Calculated properties

* NbHgSe₃ [P2₁]: r²SCAN+rVV10 formation enthalpy -0.67 eV/atom
* SnS₃ [P2₁/m]: HSE06 hybrid DFT theoretical band gap E_g 1.30 eV
* Al₃ScC₃ [P6₃/mmc]: derived from HSE06 under pressure (with r²SCAN's cells and pressures) abs(∂E_g/∂ln V) (HSE06) 1.06 eV
* Fe₂BaS₄ [Cccm]: UppASD on a fit to orders in HSE06 AFM transition temperature T_N (as used in spin dynamics) 781 K, highest magnon frequency at 300 K 46.4 THz, linewidth of the highest-frequency magnons at 300 K 2.0 THz
* Al₄PdNiFe₂ [R3̄m]: r²SCAN+rVV10 net magnetization 0.00 μB per atom
* ordered In₀.₂₅Al₀.₇₅N [Pc]: r2SCAN meta-GGA theoretical band gap E_g 2.90 eV
* TiRhCuAgO₄ [Cm]: r²SCAN+U formation enthalpy -1.58 eV/atom
* BaSe2S [P-421m]: r²SCAN+rVV10 bulk modulus B 37 GPa
* Sn₅GaSr [Cmc2₁]: r2SCAN meta-GGA net magnetization 0.00 μB per atom
* IrPdLa₂O₆ [P2₁/m]: r2SCAN meta-GGA volume 13.5 Å³ per atom
* Sn₅Zr₃Ba₄O₂₀ [R3̄m]: r2SCAN meta-GGA formation enthalpy -2.73 eV/atom
* TaScO₃S [P1̄]: r²SCAN+rVV10 theoretical band gap E_g 2.39 eV
* zinc-blende Ge₀.₅Si₀.₅ [F4̄3m]: the relaxation of a second structure type (r²SCAN) DFT energy gap change upon transition to the B1 (rock-salt) phase -0.78 eV, ΔV/V for the transformation to the NaCl-type structure -17.3 %
* SnAlMn₄WTa [R3m]: r2SCAN meta-GGA net magnetization 1.32 μB per atom
* LuMnCo [Imma]: r2SCAN meta-GGA frozen-geometry energy gain of ferromagnetic over antiparallel order 61.7 meV per magnetic atom, change in the magnetic energy difference (antiparallel minus parallel) per 1% volume increase -0.59 meV per magnetic atom, relative volume difference between parallel and antiparallel spin alignments (parallel minus antiparallel) -0.42 %, ratio of local moment magnitudes in the ferromagnetic state to those in the antiferromagnetic state 1.05
* Au₂PtCs₄ [I4̄2d]: HSEsol formation enthalpy -0.08 eV/atom